Formula & Space group & System & Method & Remark & Result \\
\hline
initially bare InP(110), after adsorbing 4.1 O per nm² & - & reaction 1/2 O2(g) → O(surface), 1.47 nm² cell & RPBE//r²SCAN+rVV10 & r2SCAN+rVV10 missed its lab check on metals; a rebuilt layer, which a real surface needn't reach & mean energy change of the reaction on going from zero to this coverage -2.58 eV; mean energy change of the reaction on going from 2.0 nm⁻² to this coverage -2.69 eV \\
hexagonal niobium nitride & P-6m2 & solute Be atoms, Δμ_i ≤ 0 and vacancy E_f ≥ 0 as the only bounds on the rich limits, no limits from other compounds & DFT (r2SCAN) & not checked against measurements & Q_int (equilibrium, Nb-rich, from the most stable site) 5.10 eV; Q_int (equilibrium, N-rich, from the most stable site) 6.27 eV \\
wurtzite AlN & P63mc & Hf on Al's site next to Sc on Al's site, charge -1, spin 1, about Cs symmetry, nucleus: Al with 4 N at 1.87 to 1.92 Å, 4.63 Å from the atom with the most spin & hybrid DFT (HSE06) & the isotropic part lacks core polarization & ²⁷Al Fermi contact coupling A_iso 6.43 MHz; b(²⁷Al) = (A_∥ − A_iso)/2 0.37 MHz \\
c-[CCCH2CH2CCCHCH]* + O* → c-[CCCH2CHCCCHCH]* + OH* on Ir(100) & - & - & r²SCAN+rVV10//rev-vdW-DF2 & the same calculation in rev-vdW-DF2 missed its lab check & ΔE‡ from the separately adsorbed reactants 1.20 eV \\